DFT results

H_i in a-In-Zn-O (In:Zn = 1:2), total charge 0, r(H–Zn)₁ = 1.69 Å, r(H–Zn)₂ = 1.80 Å, r(H···O) = 2.32 Å to the nearest O by DFT (r2SCAN) (remark: a learned potential made the glass) → Bader charge of H -0.27 e
Si-doped polar orthorhombic HfO2 (Pca2₁) with Si on 9.38% of cation sites, stress-free, Hf29Si3O64 SQS supercell, one configuration by r2SCAN+rVV10 (remark: the polar phase is strongly distorted; the cell is held, and may deform if free) → mean Born dynamical charge of Si 4.37 e, mean Born dynamical charge of Hf 5.18 e, mean Born dynamical charge of O -2.55 e